Compound	Space group	Case	Theory	Result
Hf₃Zr₄N₇	C2/m	neutral Hᵢ, 42-atom cell, from the pure elements	DFT-PBEsol	formation energy E_f 1.3 eV
Hf5Si3	P-31m	Ba substituting for Hf (15-fold site), 1 in 30	MGGAC	electronic density of states near the Fermi level (within about 0.4 eV) 0.476 states/eV per atom
Ba2Se3	P-1	(010) surface, 9.8 Å film	optB88-vdW	calculated electronic band gap 1.6 eV
Ca₂CdAsSb	Cmc2₁	(100) surface plane, 8.8 Å film	DFT-HSE06	E_vac − E_CBM 2.9 eV